| Formula | Symmetry | System | Theory | Remark | Calculated energy band gap [eV] |
|---|---|---|---|---|---|
| YbAsO4 | I41/amd | +1.5% uniaxial strain along [001] | MS2 | 4f levels left out | 4.30 |